Computed values

We ran HSE on yavapaiite-type SnBaP$_2$O$_8$ (-4.5% [010] uniaxial strain) and found that its calculated band gap is 5.64 eV. Experiment gives unstrained SnBaP2O8 (C2/m) an optical gap of 3.65 eV (UV absorption edge, UV-Vis absorption).
We ran DFT-LDA on Pb6SiC5 (Cm) and found that its calculated band gap is 0.00 eV.